{"formula": "monoclinic RbSnS2F", "sg": "No. 11", "xc": "PET-MAD-S 1.6 (machine-learned potential)", "remark": "without LO-TO splitting", "highest zone-center phonon [cm⁻¹]": 436}
{"formula": "Ti4CO", "sg": "P2/m", "xc": "vdW-DF2", "calculated band gap [eV]": 0.0}
{"formula": "rhombohedral Cs3Rb2CuSb2", "sg": "No. 166", "case": "shear strain of +4.5% between the [0001] and [11-20] directions", "xc": "rev-vdW-DF2", "energy relative to the unstrained cell [meV/atom]": 1.181, "shear stress [GPa]": 0.197}
{"formula": "trigonal BaLa2O3", "sg": "No. 164", "xc": "DFT-r2SCAN", "formation energy [eV per atom]": -3.0}
{"formula": "tetragonal Ta3VPt4", "sg": "No. 139", "xc": "DFT-r2SCAN", "volume [Å³ per atom]": 16}
{"formula": "zinc blende GaAs", "sg": "No. 216", "xc": "AFQMC", "bulk modulus [GPa]": 83, "measured": "bulk modulus = 74.8 GPa (single crystal, 300 K, from single-crystal elastic constants)"}
{"formula": "orthorhombic K4SiGeAs4", "sg": "No. 23", "xc": "DFT-HSE06", "highest zone-centre vibration of the computed cell [cm⁻¹]": 388.8, "energy of mixing from K2SiAs2 and K2GeAs2 in the Ibam structure [meV/atom]": 1.110}
{"formula": "Fr2AsCl5", "sg": "I4mm", "xc": "M06-SX", "calculated band gap [eV]": 4.5}
{"formula": "beta-KrF2", "case": "at 2 gigapascals", "xc": "r²SCAN+rVV10", "change in volume [%]": -8.190}
{"formula": "tetragonal Cd5S2SeTe2", "sg": "No. 119", "xc": "PET-OMat-S+D3(BJ) (machine-learned potential)", "formation energy [eV per atom]": -0.5}
{"formula": "rhombohedral RbCu4P3", "sg": "No. 166", "xc": "DFT-r2SCAN", "density of states within about 0.2 eV of the Fermi level [states/eV per atom]": 0.445}
{"formula": "CuInSSe", "sg": "I212121", "case": "-0.75% uniaxial strain along [001]", "xc": "CHGNet 0.3.0 (machine-learned potential)", "energy relative to the unstrained cell [meV/atom]": 0.051, "uniaxial stress, positive in tension [GPa]": -0.102}
{"formula": "monoclinic In4SnO8", "sg": "No. 12", "case": "-2.4% uniaxial deformation along [001]", "xc": "DFT-HSE06", "calculated band gap [eV]": 2.7}
{"formula": "rhombohedral Pb6HgSe3Te4", "sg": "No. 160", "xc": "DFT-r2SCAN", "density [g/cm³]": 6.269, "mean distance to the nearest neighbour [Å]": 2.942, "lattice constant a [Å]": 4.471, "lattice constant c [Å]": 100.6, "mean distance from the Pb site to its 4 nearest neighbours [Å]": 3.101}
{"formula": "bixbyite In2O3", "sg": "Ia-3", "case": "+3% biaxial strain in the (111) plane", "xc": "DFT-PBEsol", "lowest optical phonon at the zone centre (negative if imaginary) [cm⁻¹]": 93.75}
{"formula": "tetragonal AlNbO4", "sg": "No. 119", "case": "initially of Imm2 symmetry", "xc": "DFT-r2SCAN", "density [g/cm³]": 4.457, "mean distance to the nearest neighbour [Å]": 1.925, "lattice constant a [Å]": 3.806, "lattice constant c [Å]": 9.460, "shortest distance from Al to another atom [Å]": 1.906}
{"formula": "orthorhombic CrSe2", "sg": "No. 63", "xc": "r²SCAN+rVV10", "highest zone-centre vibration of the computed cell [cm⁻¹]": 407.6}
{"formula": "cubic Sr4Zn", "sg": "No. 221", "xc": "PET-OMat-S (machine-learned potential)", "longitudinal speed of sound in a polycrystal [km/s]": 2.793, "transverse speed of sound in a polycrystal [km/s]": 1.466, "elastic Debye temperature [K]": 133.1}
{"formula": "rhombohedral CuSnPTe", "sg": "No. 160", "xc": "LAK", "remark": "doubtful: it includes the strain energy of another functional's geometry", "formation energy [eV per atom]": -0.1}
{"formula": "rhombohedral AgIO3", "sg": "No. 160", "xc": "DFT-HSE06", "calculated band gap [eV]": 3.1, "measured": "AgIO3 (Pca21): band gap = 3.4 eV (approximate value)"}
{"formula": "monoclinic Ag3As11", "sg": "No. 8", "case": "-1% isotropic strain within the (001) plane", "xc": "DSH", "calculated smallest direct gap [eV]": 1.161}
{"formula": "orthorhombic AlBNP", "sg": "No. 26", "case": "-1.5% isotropic strain within the (100) plane", "xc": "PET-OMat-S+D3(BJ) (machine-learned potential)", "volume [Å³ per atom]": 11}
{"formula": "tetragonal Y6Pb3O2", "sg": "No. 139", "xc": "DFT-HSE06", "remark": "without LO-TO splitting", "highest zone-center phonon [cm⁻¹]": 344}
{"formula": "monoclinic SbAsTeSe2", "sg": "No. 8", "xc": "ωB97X", "calculated band gap [eV]": 4.3}
{"formula": "tetragonal Tl2LiIrCl6", "sg": "No. 87", "xc": "DFT-HSE06", "formation energy [eV per atom]": -1.1}
{"formula": "trigonal SnGeSi4", "sg": "No. 156", "xc": "PBEsol+SOC", "density of states within about 0.4 eV of the Fermi level [states/eV per atom]": 0.098}
{"formula": "A15 Ti3Hg", "sg": "No. 223", "xc": "DFT-PBEsol", "lowest optical phonon at the zone centre (negative if imaginary) [cm⁻¹]": 93.38}
{"formula": "BSi2P", "sg": "I-42d", "case": "at 8 GPa", "xc": "DFT-PBEsol", "volume [Å³ per atom]": 14}
{"formula": "rhombohedral Ti2IrNi3", "sg": "No. 166", "xc": "PET-OMat-S (machine-learned potential)", "lowest optical phonon at the zone centre (negative if imaginary) [cm⁻¹]": -55.89}
{"formula": "tetragonal AgAuSn", "sg": "No. 107", "xc": "DFT-r2SCAN", "remark": "doubtful: the k-mesh, or the interpolation on it, may be too coarse", "density of states within about 0.2 eV of the Fermi level [states/eV per atom]": 0.311, "mean Fermi velocity [10⁵ m/s]": 9.971}
{"formula": "cubic Cs2KLaCl6", "sg": "No. 225", "xc": "DFT-HSE06", "calculated smallest direct gap [eV]": 6.368}
{"formula": "tetragonal BaSrCaWO6", "sg": "No. 82", "xc": "DFT-r2SCAN", "electron effective mass [electron masses]": 1.01}